Calculated properties

| Compound | Space group | System | Method | Remark | Shortest interatomic distance from As in the bulk crystal (charge state +1) [Å] | Löwdin partial charge of As in the bulk for the +1 charge state [e] | Hirshfeld-projected atomic moment of arsenic in the bulk for defect charge +1 [μ_B] |
|---|---|---|---|---|---|---|---|
| gallium arsenide (GaAs) | F-43m, cubic | As_Ga antisite at the As core of the Lomer edge dislocation, Burgers vector 1/2⟨110⟩, line along ⟨110⟩, glide plane (001), core structure: 5/7 ring, one defect per 16.0 Å of line | DFT (r2SCAN) | the crystal between the cell's cores is strongly sheared | 2.55 | 0.22 | 0.07 |